First-principles data

Crystal; System; Theory; Remark; log10 of the desorption rate constant in s⁻¹ at 200 °C; log10 of the desorption rate constant in s⁻¹ at 300 °C; log10 of the desorption rate constant in s⁻¹ at 400 °C
C6H6 on the (10-15) surface of ruthenium; -; detailed balance with unit sticking on rev-vdW-DF2; this method missed its lab check on binding energies; -10.4; -5.7; -2.5
SiCl3N(CH3)2 adsorbed on the Si-terminated NbSi2(10-12) surface; -; detailed balance with unit sticking on rev-vdW-DF2; this method missed its lab check on binding energies; 10.8; 11.9; 12.7
AlH2(iPr-amd) adsorbed on Co(0001); iPr-amd: N,N'-diisopropylacetamidinate; detailed balance with unit sticking on r2SCAN+rVV10//rev-vdW-DF2; the same calculation in rev-vdW-DF2 missed its lab check on binding energies; -5.1; -0.7; 2.3
C2H4 on the Si-terminated C49-TiSi2(021) surface (a < c < b); -; detailed balance with unit sticking on rev-vdW-DF2; this method missed its lab check on binding energies; 4.8; 6.9; 8.3
MoBr4 on the (110) surface of molybdenum; -; detailed balance with unit sticking on RPBE//rev-vdW-DF2; "the same calculation in rev-vdW-DF2 missed its lab check on binding energies; some starts fell apart, so it may be short-lived"; -24.5; -17.1; -12.0
HCHO adsorbed on the Si-terminated (10-11) surface of hexagonal MoSi2; -; detailed balance with unit sticking on RPBE//rev-vdW-DF2; the same calculation in rev-vdW-DF2 missed its lab check on binding energies; 3.9; 6.2; 7.8
RhF6 adsorbed on Rh(111); -; detailed balance with unit sticking on rev-vdW-DF2; this method missed its lab check on binding energies; -26.9; -19.5; -14.4
CH3CH(CH3)NCHCH3/NiAl(110) with mixed Al/Ni termination; -; detailed balance with unit sticking on optB88-vdW//rev-vdW-DF2; the same calculation in rev-vdW-DF2 missed its lab check on binding energies; 6.5; 8.3; 9.6
CH3CHNCH3 adsorbed on θ-CuAl2(001) with Al termination; -; detailed balance with unit sticking on rev-vdW-DF2; this method missed its lab check on binding energies; -3.9; -0.1; 2.6
CH3CN on the (111) surface of iridium; -; detailed balance with unit sticking on rev-vdW-DF2; this method missed its lab check on binding energies; 3.3; 5.7; 7.3
CO2 adsorbed on W(110); -; detailed balance with unit sticking on rev-vdW-DF2; this method missed its lab check on binding energies; -0.7; 2.3; 4.4
HCN/TiN(100) with mixed N/Ti termination; -; detailed balance with unit sticking on optB88-vdW//rev-vdW-DF2; the same calculation in rev-vdW-DF2 missed its lab check on binding energies; 9.2; 10.5; 11.3
SiCl2F2(ads) on Si-terminated WSi2(112), tetragonal phase; -; detailed balance with unit sticking on optB88-vdW//rev-vdW-DF2; the same calculation in rev-vdW-DF2 missed its lab check on binding energies; 12.2; 12.7; 13.1
CH3C(CH2)OH/NiSi(111) with mixed Ni/Si termination; -; detailed balance with unit sticking on rev-vdW-DF2; this method missed its lab check on binding energies; 0.5; 3.7; 5.8
AlH2Cl adsorbed on Al/Ir-terminated IrAl(110); -; detailed balance with unit sticking on r2SCAN+rVV10//rev-vdW-DF2; "the same calculation in rev-vdW-DF2 missed its lab check on binding energies; a bond is so stretched that an adsorbate may be little more than its pieces"; -27.5; -19.9; -14.5
Al(N(CH3)2)2Cp adsorbed on Al-terminated RuAl(100); -; detailed balance with unit sticking on optB88-vdW//rev-vdW-DF2; the same calculation in rev-vdW-DF2 missed its lab check on binding energies; -12.1; -6.2; -2.1